DFT results

We ran r2SCAN+rVV10 on hexagonal PaHBr2 (P63/mmc) and found that its mean Bader basin volume (Pa) is 20.4 Å³, its mean Bader basin volume (H) is 6.7 Å³ and its mean Bader basin volume (Br) is 32.8 Å³.
When orthorhombic Na3PO2S2 (Pbca) is calculated with r2SCAN, the mean Bader basin volume (Na) is 9.3 Å³, the mean Bader basin volume (P) is 6.0 Å³, the mean Bader basin volume (O) is 18.4 Å³ and the mean Bader basin volume (S) is 36.5 Å³.
We ran r2SCAN on MgAuF6 (R-3) and found that its mean Bader basin volume (Mg) is 4.6 Å³, its mean Bader basin volume (Au) is 12.9 Å³ and its mean Bader basin volume (F) is 14.0 Å³.
When monoclinic KP2Po (P21/m) is calculated with r2SCAN+rVV10, the mean Bader basin volume (K) is 21.9 Å³, the mean Bader basin volume (P) is 22.9 Å³ and the mean Bader basin volume (Po) is 49.4 Å³.
We ran r2SCAN on cubic AlNiPd2 (Fm-3m) and found that its mean Bader basin volume (Pd) is 18.1 Å³, its mean Bader basin volume (Ni) is 11.1 Å³ and its mean Bader basin volume (Al) is 6.1 Å³.
When monoclinic ZnPd4Mn (C2/m) is calculated with r2SCAN, the mean Bader basin volume (Mn) is 10.6 Å³, the mean Bader basin volume (Pd) is 16.5 Å³ and the mean Bader basin volume (Zn) is 10.9 Å³.
We ran r2SCAN on tetragonal MnV2B2 (P4/mbm) and found that its mean Bader basin volume (V) is 8.3 Å³, its mean Bader basin volume (Mn) is 11.0 Å³ and its mean Bader basin volume (B) is 9.2 Å³.
We ran r2SCAN on rhombohedral RuMg3O6 (R-3) and found that its mean Bader basin volume (Mg) is 4.8 Å³, its mean Bader basin volume (Ru) is 9.1 Å³ and its mean Bader basin volume (O) is 13.9 Å³.
When trigonal Al2SrC2 (P-3m1) is calculated with r2SCAN, the mean Bader basin volume (Sr) is 17.0 Å³, the mean Bader basin volume (Al) is 4.9 Å³ and the mean Bader basin volume (C) is 21.9 Å³.
We ran r2SCAN on Pd4Pt3In (C2/m) and found that its mean Bader basin volume (Pd) is 14.8 Å³, its mean Bader basin volume (Pt) is 17.1 Å³ and its mean Bader basin volume (In) is 13.7 Å³.
We ran r2SCAN+U+rVV10 on triclinic V6MgO5F19 (P1) and found that its mean Bader basin volume (Mg) is 4.9 Å³, its mean Bader basin volume (V) is 6.5 Å³, its mean Bader basin volume (O) is 14.0 Å³ and its mean Bader basin volume (F) is 14.2 Å³.
When tetragonal Mn12Sc (I-4m2) is calculated with r2SCAN, the mean Bader basin volume (Sc) is 12.4 Å³ and the mean Bader basin volume (Mn) is 15.6 Å³.
When monoclinic Cu3P2O8 (P21/c) is calculated with r2SCAN+U, the mean Bader basin volume (Cu) is 10.0 Å³, the mean Bader basin volume (P) is 2.8 Å³ and the mean Bader basin volume (O) is 12.7 Å³.
We ran r2SCAN on rhombohedral ordered Sr0.5Ca0.5In2O4 (R3m) and found that its mean Bader basin volume (Sr) is 18.3 Å³, its mean Bader basin volume (Ca) is 11.3 Å³, its mean Bader basin volume (In) is 13.3 Å³ and its mean Bader basin volume (O) is 15.3 Å³.
When Fe3CoPt12 (P4/mmm) is calculated with r2SCAN, the mean Bader basin volume (Fe) is 9.5 Å³, the mean Bader basin volume (Co) is 9.8 Å³ and the mean Bader basin volume (Pt) is 16.3 Å³.
We ran r2SCAN+rVV10 on KPuSe4 (P4/nbm) and found that its mean Bader basin volume (K) is 21.5 Å³, its mean Bader basin volume (Pu) is 20.6 Å³ and its mean Bader basin volume (Se) is 30.2 Å³.